Calculated properties

1. Ag2CrH2F8 in C2/m: r²SCAN+U average atomic basin volume of silver from Bader analysis 16.5 Å^3, average atomic basin volume of chromium from Bader analysis 7.2 Å^3, average atomic basin volume of hydrogen from Bader analysis 0.9 Å^3, average atomic basin volume of fluorine from Bader analysis 13.4 Å^3
2. Ba<sub>4</sub>Zn<sub>2</sub>Al<sub>3</sub> in C2/m, #12: DFT (r2SCAN) shear modulus μ 16.4 GPa, Young's modulus (Y) 40.1 GPa, Poisson's ratio ν 0.22, theoretical density 4.34 g/cm3, bulk modulus −V(∂P/∂V) 23.6 GPa, universal anisotropy index (5G_V/G<sub>R</sub> + K<sub>V</sub>/K<sub>R</sub> − 6) 0.51
3. K<sub>2</sub>GeTeO<sub>6</sub> in R3, #146: hybrid DFT (HSE06) theoretical smallest valence-to-conduction band separation at the same k-point 4.96 eV, theoretical E<sub>g</sub> (with SOC) 4.79 eV, theoretical lowest direct bandgap including spin-orbit interaction 4.95 eV
4. NH<sub>4</sub>ZrF<sub>5</sub>·H<sub>2</sub>O in P2<sub>1</sub>/c, #14: r²SCAN+rVV10 bulk modulus 32 GPa
5. ScPd5As in P4/mmm: DFT (r2SCAN) shear modulus μ 61.1 GPa, Young's modulus (Y) 163 GPa, Poisson's ratio ν 0.33, theoretical density 9.66 g/cm3, bulk modulus −V(∂P/∂V) 160 GPa, universal anisotropy index (5G_V/G<sub>R</sub> + K<sub>V</sub>/K<sub>R</sub> − 6) 0.16
6. wurtzstannite copper cadmium germanium sulfide: r²SCAN+SOC spin splitting ΔE<sub>VB</sub> 1 meV, spin splitting of the conduction band 0.00 meV
7. La<sub>5</sub>Co<sub>2</sub>Te<sub>2</sub> in Cmcm, #63: r²SCAN+rVV10 Fermi-level density of states g(E<sub>F</sub>) in the presence of SOC 0.61 per eV per atom
8. Sc<sub>2</sub>HfRh<sub>3</sub>Si<sub>3</sub> in Amm2, #38: DFT (r2SCAN) average atomic basin volume of scandium from Bader analysis 10.3 Å^3, average atomic basin volume of hafnium from Bader analysis 13.4 Å^3, average atomic basin volume of rhodium from Bader analysis 19.2 Å^3, average atomic basin volume of silicon from Bader analysis 16.4 Å^3
9. MnCo5 in P-62m: DFT (r2SCAN) interband imaginary permittivity ε″ at 3 eV 15, interband imaginary permittivity ε″ at 5 eV 5.9
10. Ni<sub>3</sub>Pt in Cmmm, #65: DFT (r2SCAN) avg. Bader charge (Ni) 0.21 e, avg. Bader charge (Pt) -0.62 e
11. Ba2Au6AlBi in R-3m: DFT (r2SCAN) E<sub>f</sub> -0.60 eV atom⁻¹
12. Ba<sub>3</sub>Al(BO<sub>3</sub>)<sub>3</sub> in R-3, #148: r²SCAN shifted to the HSE06 gap direct absorption onset at α = 1 μm⁻¹ 6.58 eV, theoretical E<sub>onset</sub> − E<sub>g</sub> 0.24 eV, direct absorption onset at α = 10 μm⁻¹ 6.92 eV, 589 nm absorption coefficient due to k-conserving transitions 0.00 per μm, theoretical maximum power conversion efficiency of a 0.5 μm thick solar cell from direct absorption 0.0 %
13. Cs<sub>2</sub>Pt(IO<sub>3</sub>)<sub>6</sub> in R-3, #148: DFT (r2SCAN) conduction-band effective mass 14.00 m0
14. CaB<sub>2</sub>C<sub>6</sub> in Fmm2, #42: DFT (r2SCAN) B/G 1.56, speed of longitudinal sound waves 10.9 km s⁻¹, speed of sound (transverse waves) 6.40 km s⁻¹, average speed of sound 7.10 km s⁻¹, θ<sub>Debye</sub> 939 K, κ<sub>min</sub> 2.6 W/mK
15. Ag<sub>2</sub>PbBiF<sub>8</sub> in P-1, #2: DFT (r2SCAN) resistivity–mean free path product along the worst axis 153 ×10⁻¹⁶ Ω m², degree of spin polarization of the current -100 %
16. Cs<sub>3</sub>LiCr<sub>2</sub>Cl<sub>9</sub> in C2/m, #12: r²SCAN+U+rVV10 effective electron mass at 13° to the [10−1] direction 0.41 m0, conduction-band effective mass along b 1.7 m0, effective electron mass at 23° to the ab-plane normal 1.8 m0